Calculated properties

Crystal, Symmetry, Case, Theory, Remark, Smallest-magnitude principal value of the ⁹¹Zr hyperfine tensor [MHz], A(⁹¹Zr) principal value (middle in magnitude) [MHz], ⁹¹Zr principal hyperfine coupling constant of largest magnitude [MHz]
HfZrO4, "Pc, monoclinic", "La_Hf center, polar orthorhombic phase, Hf and Zr in alternate (001) planes, charge 0, spin 1/2, about C1 symmetry, nucleus: Zr with 7 O at 2.03 to 2.27 Å, 2.27 Å from the atom with the most spin", DFT-HSE06, "a lower, rearranged state exists; the defect's images may have set the spin's place; the isotropic part is numerically unsure by about 3 MHz; the isotropic part lacks core polarization", 3.44, 4.97, 5.32
baddeleyite (ZrO2), -, "F_O-Va_O pair, charge 0, spin 1/2, on the O site with 4 Zr at a mean 2.21 Å and the O site with 3 Zr at a mean 2.09 Å, about C1 symmetry, nucleus: Zr with 6 O at 2.06 to 2.26 Å, 3.34 Å from the atom with the most spin", DFT-HSE06, "hardly checked against measurements for such a metal; much of the isotropic part may be the PAW potential's error; the isotropic part is numerically unsure by about 3 MHz; the orbital term is left out, and may be large; the isotropic part lacks core polarization", -4.78, -9.56, -20.9
zircon-type ZrSiO4, -, "Va_Zr center, charge +1, spin 1/2, about C1 symmetry, nucleus: Zr with 8 O at 2.00 to 2.38 Å, 2.38 Å from the atom with the most spin", DFT-HSE06, the state is in doubt; the isotropic part is numerically unsure by about 3 MHz; the isotropic part lacks core polarization, 6.75, 7.12, 7.88